crystal, space group, system, method, remark, result
bixbyite In2O3, Ia-3, "Mo on In's site next to interstitial F, charge 0, spin 1, on the In site with 6 O at a mean 2.19 Å, about C1 symmetry, nucleus: In with 6 O at 2.13 to 2.22 Å, 3.35 Å from the atom with the most spin", r2SCAN on HSE06 geometries, "the sign means little, as η is near 1", quadrupole coupling eQVzz/h of ¹¹⁵In 121 MHz
InGaZnO4, P2/m, "Li on Zn's site next to Li on Zn's site, Ga and Zn ordered in rows, charge -1, spin 1/2, about Cs symmetry, nucleus: In with 6 O at 2.14 to 2.26 Å, 3.06 Å from the atom with the most spin", DD-PBE0 on HSE06 geometries, -, quadrupole coupling eQVzz/h of ¹¹⁵In 220 MHz; net spin on the atom (in its Voronoi cell) -0.002 electrons